Calculated properties

tetragonal Al2Cu (#140), (310) surface plane, outer planes as cut: Cu2/Al/Al/Al at depths of 0.0/0.3/0.4/1.6 Å, axes: 6.0 × 6.0 × 4.9 Å | optB88-vdW//rev-vdW-DF2 (remark: not checked against measurements) | γ_surf (at mid-range chemical potentials) 1.50 J/m^2
Zn-substituted Σ5 (310)[001] STGB (Ru site) of CsCl-type RuAl, 3.55 at/nm² of solute | PBEsol + Landauer transport (remark: the same calculation in r2SCAN missed its lab check on pure metals' clean boundaries; may not be converged) | RA_doped − RA_clean -0.15 fΩ m² | area-specific resistance 2.09 fΩ m² | electron reflection coefficient R (mean) 73.3 % | ballistic Landauer conductance per unit area 0.3506 ×10¹⁵ S/m²
gas-phase ligand exchange between MoO2I2 and Si2H6 to form MoH(O)2I and SiH3SiH2I | r2SCAN-D4//ωB97X-D3(BJ) (remark: not checked against measurements) | enthalpy change from reactants to products at 298 K 63.4 kJ mol⁻¹
charge-compensated Al/Gd co-doped polar orthorhombic Hf0.5Zr0.5O2 (Pca2_1) with Al on 6.25% and Gd on 6.25% of cation sites and vacancies on 3.12% of O sites, unstressed, one Hf14Zr14Al2Gd2O62 special quasi-random structure, single-domain, long axis labelled 1, positive 3 along the polarization relative to the fluorite parent phase | r2SCAN (remark: not checked against measurements) | C44 56 GPa | C55 52 GPa | C66 86 GPa
low-density a-InGaZnO4 (ρ = 5.53 g/cm³), O atom (bonded to 3 In and 1 Zn; 3.85 Å from the defect) at an O vacancy (charge 0; the missing O was bonded to 4 In; nearest metals In at 2.0 Å, In at 2.1 Å, In at 2.5 Å, In at 2.5 Å and Ga at 3.5 Å) | LAK on r2SCAN geometries (remark: such values missed their lab check; a learned potential made the glass) | oxygen-17 quadrupolar coupling C_Q 0.78 MHz
an isolated pair of neutral Co and Ni atoms, lowest electronic state found, head-on collision, by centre-of-mass energy | scalar-relativistic MP2 (remark: not checked against measurements; less sure, as one determinant describes the pair poorly) | minimum approach distance at an energy of 1 eV 1.586 Å | minimum approach distance at an energy of 3 eV 1.502 Å | minimum approach distance at an energy of 100 eV 0.929 Å
reactant complex of the gas-phase ligand exchange Pt(MeCp)(CH3)3 + AlCl3 → Pt(MeCp)(CH3)2Cl + Al(CH3)Cl2, S = 0 | ωB97X-D3(BJ) | Al-C internuclear distance for the bond formed in going from reactants to products 2.35 Å | Mayer bond order of the Al–C bond formed in the reaction 0.36
gas-phase reaction Al(OtBu)3 + H2S → Al(OtBu)2(SH) + tBuOH | transition-state theory on CCSD(T)//PBE0-D3(BJ) (remark: not checked against measurements; the saddle lies below the separated products; the reactants first form a complex; the barrier from the reactants' complex may be much higher) | log10 of the pseudo-first-order rate constant in s⁻¹ at 100 Pa of co-reactant and 200 °C 4.2 | log10 of the pseudo-first-order rate constant in s⁻¹ at 100 Pa of co-reactant and 300 °C 3.9 | log10 of the pseudo-first-order rate constant in s⁻¹ at 100 Pa of co-reactant and 400 °C 3.7
orthorhombic Ni2Si (#62), hydrogen interstitial defect, most stable position, H coordination: 5 Ni + 1 Si | r2SCAN (remark: rough, from a coarse k-mesh) | Ω_rel 2.7 Å3
threefold-coordinated Si with a dangling bond and three Si neighbours near the interface of SiO2 with Si0.75Ge0.25(001) pseudomorphically strained to Si, 0.8 Å into the Si0.75Ge0.25 from interface 2, total charge 0, reaction: Si• + H2O → Si-OH + H | HSE06 + transition-state theory with a kT/h prefactor (remark: one path at one site in one model; the bonds that change differ from those named; the released atom ends up bonded, not free; the reactants have a lower arrangement; not checked against measurements) | base-10 logarithm of the zero-point-corrected forward rate in s⁻¹ at 125 °C 3.1 | base-10 logarithm of the zero-point-corrected forward rate in s⁻¹ at 400 °C 7.3
gaseous Co(HCOO)Cp | PBE0-D3(BJ)//ωB97X-D3(BJ) | energy of the doublet relative to the quartet 36.5 kJ/mol
the gas-phase ion-pair formation e⁻ + SnMe(SiH3) → SnMe⁺ + SiH3⁻ + e⁻ | CCSD(T)//ωB97X-D3(BJ) (remark: not checked against measurements) | thermochemical threshold Eth(0 K) 7.58 eV